rhombohedral SrCu2Ga(11-20) surface in R-3m, 8.4 Å film | DFT-PBE | work function Φ: 3.5 eV
hexagonal ZrWC2(11-20) surface in P-6m2, 7.6 Å film | WC | work function Φ: 3.1 eV